Computed values

Ti5FeRu4 in P4/mmm, 99Ru Mössbauer spectrum
functional: DFT (r2SCAN)
average isomer shift relative to Ru metal: 0.05 mm/s

Pd₄Cu₃Si in I4/mmm
functional: DFT (r2SCAN)
interband imaginary permittivity ε″ at 3 eV: 9.4
interband imaginary permittivity ε″ at 5 eV: 5.2

ScAl(BO₃)₂ in R3̄
functional: GW (G0W0 from r2SCAN)
theoretical energy band gap: 7.96 eV

Y₃Zn₃Ge in Imm2
functional: DFT (r2SCAN)
largest local spin moment inside an integration sphere: 0.14 μ_B

C₁₄H₂₂Cu₃O₁₆S₂ in P1̄
functional: r2SCAN+rVV10
avg. Bader vol. (Cu): 9.9 Å³
avg. Bader vol. (H): 4.4 Å³
avg. Bader vol. (C): 10.2 Å³
avg. Bader vol. (O): 16.0 Å³
avg. Bader vol. (S): 5.2 Å³

Rb2U3ZrO12 in R-3m
functional: r2SCAN + spin-orbit coupling
r²SCAN energy gap with spin-orbit interaction: 1.67 eV

KPbBrF₂ in Cmcm
functional: DFT (r2SCAN)
volume: 22.6 Å3/atom

K₂TlInBr₄ in P2/m
functional: r2SCAN+rVV10
formation energy from the elements: -1.38 eV/atom

Nb₂FeCoIr₂Zn₂ in P4̄m2
functional: DFT (r2SCAN)
avg. Bader vol. (Nb): 12.7 Å³
avg. Bader vol. (Fe): 12.3 Å³
avg. Bader vol. (Co): 12.6 Å³
avg. Bader vol. (Ir): 20.5 Å³
avg. Bader vol. (Zn): 11.4 Å³

AgNiFeF₆ in P3̄1c
functional: r2SCAN+U
11 component of the elastic stiffness tensor in Voigt notation: 113 GPa
12 component of the elastic stiffness tensor in Voigt notation: 66.7 GPa
13 component of the elastic stiffness tensor in Voigt notation: 41.7 GPa
33 component of the elastic stiffness tensor in Voigt notation: 48.4 GPa
44 component of the elastic stiffness tensor in Voigt notation: 15.3 GPa
15 component of the elastic stiffness tensor in Voigt notation: 5.5 GPa

AgAl2Te4 in P-42m
functional: r2SCAN+rVV10
formation energy from the elements: -0.37 eV/atom

SrPt₄Sn₁₂ in Im3̄
functional: DFT (r2SCAN)
interband imaginary permittivity ε″ at 3 eV: 15
interband imaginary permittivity ε″ at 5 eV: 6.2